MgF2 in Pbcn, (110) surface, ending in F over Mg; r2SCAN; E − E_VBM of occupied surface states 0.75 eV; lowest empty surface level below the bottom of the conduction band 0.11 eV; directionally averaged tensile surface stress -0.1 N/m